First-principles data

* Al₁₆Ir₇Ti₆ (Fm-3m, #225): optB88-vdW (remark: doubtful: it includes the strain energy of another functional's geometry) formation energy -0.77 eV/atom
* Ru₂Ta₃W (Imma, #74): HSE06 hybrid DFT (remark: doubtful: it includes the strain energy of another functional's geometry) formation energy -0.46 eV/atom
* BiPd₄Pt₄ (I4/mmm, #139): rev-vdW-DF2 (remark: doubtful: it includes the strain energy of another functional's geometry) formation energy -0.02 eV/atom
* YScZnIn (F-43m): HSE06 hybrid DFT (remark: doubtful: it includes the strain energy of another functional's geometry) formation energy -0.47 eV/atom
* Al₂KNbO₆ (C2/c, #15): MACE-MPA-0+D3(BJ) (machine-learned potential) formation energy -2.82 eV/atom
* Y4Cd4Al3Ga (Imm2): BEEF-vdW (remark: doubtful: it includes the strain energy of another functional's geometry) formation energy -0.37 eV/atom
* TaCu2Co3Al3 (Amm2): mBEEF (remark: doubtful: it includes the strain energy of another functional's geometry) formation energy -0.22 eV/atom
* AgAl₂LiS₄ (I-4, #82): DFT (PBEsol) formation energy -1.03 eV/atom